Task: estimate the LAK result for LaNiO2 (P4/mmm, No. 123) (under an applied pressure of 10 GPa).
Answer: near-Fermi-level density of states (DOS, window half-width ≈ 0.2 eV) 0.118 states/eV per atom, spin polarisation near the Fermi level 59.04 % and largest on-site spin moment 0.995 μB